{"compound": "amorphous SiO2 surface with OH at an areal density of 4.1 nm⁻²", "system": "surface O atom (bonded to Si, and to Si of the adsorbate; 0.4 Å below the adsorbate-free surface's top heavy atom) beside the adsorbed product of the step O-H* + Si2H6 → O-SiH3* + SiH4, adsorbate coverage of 0.69 per nm²", "method": "r2SCAN+rVV10", "remark": "one small patch, and a learned potential made the glass; the surface is metastable, as it has a lower form; the product may have lower forms", "length of the O–Si bond [Å]": 1.61, "substrate–adsorbate bond distance d(O–Si) [Å]": 1.64}